DFT results

[ωB97M-V//ωB97X-D3(BJ)] gas-phase reaction WF6 + Si(NH2)4 → W(NHSi(NH2)3)F5 + HF, second reactant: a molecular model of an amino group; surface modeled: silicon nitride (remark: not checked against measurements; another of the model's groups binds in the highest saddle, which may lie too low): enthalpy of activation at 298 K (singlet pathway, from separated reactants) = 60.6 kJ/mol
[transition-state theory on CCSD(T)//PBE0-D3(BJ)] gas-phase reaction TaH5 + H2O → TaH4(OH) + H2 (remark: not checked against measurements; the reactants first form a complex; the barrier from the reactants' complex may be much higher; at the collision or kT/h limit): log10 k_eff (s⁻¹) per molecule at 100 Pa co-reactant pressure and 200 °C = 7.0
[RPBE-D3//r2SCAN+rVV10] trisilylamine adsorbed on dried amorphous SiO2, with strained, exposed Si and 1.4 free OH per nm², adsorbed as the whole molecule, 0.69 per square nanometre (remark: the same calculation in r2SCAN+rVV10 missed its lab check; one small patch, and a learned potential made the glass; the surface is metastable, as it has a lower form; at best metastable, as a reacted form is lower in r2SCAN+rVV10): Ead (negative values indicate attraction to the surface) = -1.03 eV
[r2SCAN+rVV10] wurtzite-structure GaN containing 25 at.% magnesium and 12.5 at.% tantalum relative to total cations, zero pressure, one Ga₃₀Mg₁₂Ta₆N₄₈ SQS, single-domain state: clamped-ion piezoelectric constant e33 = -0.76 C m⁻², e33^int = 2.02 C m⁻², clamped-ion elastic constant C33 = 397 GPa
[r2SCAN] one N atom replacing one O atom in amorphous In-Ga-Zn oxide (In:Ga:Zn atomic ratio 3:1:1), EF at CBM, vs. ½N₂ and ½O₂, original O-site coordination: 1 Zn (1.92 Å) + 2 In (2.06, 2.08 Å) (remark: a learned potential made the glass; not checked against measurements, and a related check on crystals missed; one site in one model): E_form, charge state +1 = 5.20 eV, E_form, charge state -1 = 4.11 eV
[LDA] tetragonal (P42/nmc) Hf0.5Zr0.5O2 with Y on 3.12% of the cation sites, Ga on 3.12% of the cation sites and compensating vacancies on 1.56% of the O sites, stress-free, one quasi-random Hf15Zr15YGaO63 cell (remark: the same calculation in r2SCAN+rVV10 missed its lab check): energy above the polar orthorhombic phase (Pca2_1) = 1.0 meV per formula unit
[HSE06] N-decorated O vacancy near the interface of amorphous HfO₂ on amorphous In₃GaZn₂O₈, 0.1 Å from interface 1 on the amorphous HfO₂ side (remark: one site in one model; a lower structure may be missing; includes a wider rearrangement of the stack; not checked against measurements): reaction energy of passivation with N₂ as the atomic reservoir, EF at midgap of amorphous In₃GaZn₂O₈ (negative if exothermic) = 2.19 eV, energy change on passivation from NH₃, evolving 3/2 H₂, with the Fermi level at midgap of amorphous In₃GaZn₂O₈ (exothermic < 0) = 3.30 eV
[r2SCAN+rVV10] monoclinic HfO₂, space group P21/c, with Al on 3.12% and V on 3.12% of cation sites, zero stress, one Hf₃₀AlVO₆₄ special quasirandom structure (SQS): effective coordination number of Al = 5.6, average length of bonds to Al = 1.955 Å, effective coordination number of Hf = 6.6, average length of bonds to Hf = 2.120 Å, effective coordination number of V = 4.3, average length of bonds to V = 1.828 Å
[r2SCAN] +2 charge state of the peroxide created when holes self-trap in amorphous 5:1:3 In-Ga-Zn oxide, localized within a few Å of an O site at the valence band maximum, originally coordinated by one Zn (2.00 Å) and two In (2.09, 2.14 Å) (remark: a learned potential made the glass; not checked against measurements, and a related check on crystals missed; one site in one model): (0/2+) CTL below the CBM = 1.09 eV, (0/2+) CTL above the VBM = 0.07 eV
[HSE06 ΔSCF on r2SCAN geometries] 4H-carborundum, N–N complex (Nᵢ–N_C), 4H polytype, charge 0, on the C site with 4 Si at 1.88 to 1.90 Å, atom: N with 1 N at 1.41 Å and 2 Si at 1.71 Å, part of the defect (remark: such values missed their lab check): N 1s core-level binding energy shift relative to substitutional N on the C site in charge state +1 = -1.58 eV
[HSE06 (relaxed in HSE06) + transition-state theory with r2SCAN prefactors] H interstitial defect in amorphous InGaZnO₄, cooling rate = 270 K/ps, simulation cell of 168 atoms, sample ID 4 (remark: a learned potential made the glass; the activation energy is too high, to judge by measurements; the highest saddle's energy is only estimated): log10 of the defect diffusion coefficient in cm²/s for charge state +1 at 100 °C = -20.8, log10 of the defect diffusion coefficient in cm²/s for charge state +1 at 200 °C = -16.8, log10 of the defect diffusion coefficient in cm²/s for charge state +1 at 300 °C = -14.2, log10 of the defect diffusion coefficient in cm²/s for charge state +1 at 400 °C = -12.3
[harmonic transition-state theory on rev-vdW-DF2] SiCl₂(CH₃)₂* → SiCl(CH₃)₂* + Cl* on Cu(111) (remark: this method missed its lab check on barriers): log10 of the rate constant of the forward reaction in s⁻¹ at 200 °C = 3.0, log10 of the rate constant of the forward reaction in s⁻¹ at 300 °C = 4.6, log10 of the rate constant of the forward reaction in s⁻¹ at 400 °C = 5.8, 300 °C reverse rate constant per site at unit coverages, log10(k/s⁻¹) = 1.9, log10 of the probability of reaction per surface impingement from the gas at 300 °C = -8.0